Q: What does LDA give for N replacing S (site 4 of 6) in ZrSn4S6Se4 (space group P3m1, trigonal) (1 in every 18 substituted) (remark: doubtful: it includes the strain energy of another functional's geometry)?
A: The substitution energy is 2.7 eV.

Q: What does r²SCAN+SOC give for Pt substituting for Si in FeB-type TiSi (space group Pnma) (1 in 16) (remark: doubtful: it includes the strain energy of another functional's geometry)?
A: The substitution energy is 0.3 eV.

Task: estimate the r²SCAN+rVV10 result for Fe replacing Ru (site 2 of 3) in BiRu3O6 (space group R3, rhombohedral) (1 in every 9 substituted) (remark: doubtful: the cells may be in different spin or electronic states, so their differences needn't come from the stated change).
Answer: substitution energy -1.7 eV

Q: What does r²SCAN give for Cu replacing Ag in AuAgF6 (space group P312, trigonal) (1 in every 6 substituted)?
A: The substitution energy is -0.8 eV.

Task: estimate the r²SCAN result for Hf replacing Cr in C40 CrSi2 (1 in every 9 substituted).
Answer: substitution energy 1.0 eV

Task: estimate the PBEsol result for Pt replacing Ag in Mg4PdAg2 (space group R-3m, rhombohedral) (1 in every 8 substituted).
Answer: substitution energy -1.3 eV

Q: What does r²SCAN give for Ge replacing Si in HfWSi (space group Pnma, orthorhombic) (1 in every 8 substituted)?
A: The substitution energy is 0.5 eV.

Task: estimate the OFR2 result for Pb replacing Si (site 1 of 7) in Sn4Ge5Si7 (space group Cm, monoclinic) (1 in every 14 substituted) (remark: doubtful: it includes the strain energy of another functional's geometry).
Answer: substitution energy 0.8 eV

Task: estimate the PBEsol result for Ca substituting for Gd in GdPd2In (space group Fm-3m) (1 in 8).
Answer: substitution energy 0.6 eV

Q: What does r²SCAN+rVV10 give for Li substituting for Co (next to 3 B) in Co23B6 (space group Fm-3m) (1 in 23) (remark: doubtful: it includes the strain energy of another functional's geometry)?
A: The substitution energy is 0.7 eV.

Q: What does PBEsol give for Sc substituting for Ta (3-fold site) in Ta3AlC2 (space group P63/mmc) (1 in 24) (remark: doubtful)?
A: The substitution energy is -0.2 eV.

Q: What does SOGGA give for Cl replacing F (2-fold site) in a sheet of PtOF2 (1 in every 16 substituted) (remark: doubtful: it includes the strain energy of another functional's geometry)?
A: The substitution energy is 1.1 eV.

Task: estimate the r²SCAN result for Co substituting for Pd in TiPdTe4 (space group P-3m1) (1 in 4) (remark: doubtful: it includes the strain energy of another functional's geometry).
Answer: substitution energy 0.2 eV

Q: What does r²SCAN give for Re substituting for Mn in Sr3Mn2O7 (space group I4/mmm) (1 in 8) (remark: not the ground state; doubtful)?
A: The substitution energy is 0.0 eV.

Q: What does PET-OMAD-S (machine-learned potential) give for P replacing Bi in Ba5Sn2Bi (space group Fmmm, orthorhombic) (1 in every 4 substituted)?
A: The substitution energy is 0.5 eV.

Q: What does MACE-MPA-0 (machine-learned potential) give for As replacing Ge (next to 2 Ge and 2 Si) in Sn2Ge3Si7 (space group Cm, monoclinic) (1 in every 9 substituted)?
A: The substitution energy is 0.1 eV.

Task: estimate the SevenNet-l3i5 (machine-learned potential) result for Sc replacing La (3-fold site) in LaB2C (space group R-3m, rhombohedral) (1 in every 6 substituted).
Answer: substitution energy 0.0 eV

Q: What does r²SCAN give for Zn replacing In in In4PAs2Sb (space group I-42m, tetragonal) (1 in every 16 substituted)?
A: The substitution energy is 0.7 eV.

Task: estimate the SevenNet-l3i5 (machine-learned potential) result for O replacing N (next to 6 Ti) in ScTiSnN (space group P-3m1, trigonal) (1 in every 8 substituted).
Answer: substitution energy -0.8 eV

Q: What does HSE06 give for Ge substituting for Si in Zn2SiO4-V (space group Imma) (1 in 4) (remark: doubtful: it includes the strain energy of another functional's geometry)?
A: The substitution energy is 3.3 eV.

Task: estimate the r²SCAN result for Ge replacing P in Tl3PO4 (space group P6_3, hexagonal) (1 in every 4 substituted).
Answer: substitution energy 4.7 eV

Q: What does PET-OMat-S (machine-learned potential) give for Si replacing As in Ga6N2P3As (space group P3m1, trigonal) (1 in every 4 substituted)?
A: The substitution energy is 1.0 eV.

Q: What does r²SCAN give for I substituting for Se (site 6 of 6) in TiSnTaSe6 (space group P3m1) (1 in 24) (remark: doubtful: it includes the strain energy of another functional's geometry)?
A: The substitution energy is -0.1 eV.

Task: estimate the MACE-MPA-0 (machine-learned potential) result for La replacing Ba in double perovskite Ba2EuSbO6 (1 in every 8 substituted).
Answer: substitution energy -1.3 eV

Q: What does r²SCAN give for In replacing Ga in MgHfRhGa (space group F-43m, cubic) (1 in every 8 substituted)?
A: The substitution energy is 0.6 eV.

Q: What does HSE06 give for Cd substituting for Cu (site 2 of 3) in ScCu2InO4 (space group C2/m) (1 in 8) (remark: doubtful: it includes the strain energy of another functional's geometry)?
A: The substitution energy is 1.3 eV.

Q: What does MACE-MPA-0 (machine-learned potential) give for Ca replacing Sr in SrMg6Al2 (space group P4/mmm, tetragonal) (1 in every 4 substituted)?
A: The substitution energy is 0.2 eV.

Q: What does PBEsol give for Te substituting for Se in Pd5InSe (space group P4/mmm) (1 in 4)?
A: The substitution energy is -0.1 eV.

Task: estimate the HSE06 result for Pb replacing Al in Ni3ZnAl2 (space group P4/mmm, tetragonal) (1 in every 8 substituted).
Answer: substitution energy 2.8 eV

Q: What does HSE06 give for Sb replacing Ti in Ti2Ag (space group I4/mmm, tetragonal) (1 in every 18 substituted)?
A: The substitution energy is -0.4 eV.

Task: estimate the HSE06 result for Bi substituting for Si (5-fold site) in GdCoSi3 (space group I4mm) (1 in 15) (remark: doubtful: it includes the strain energy of another functional's geometry).
Answer: substitution energy 2.1 eV

Q: What does PET-OMAD-S (machine-learned potential) give for Sn replacing Sb (site 1 of 2) in Ca8BiSb5 (space group I-4, tetragonal) (1 in every 10 substituted)?
A: The substitution energy is 1.3 eV.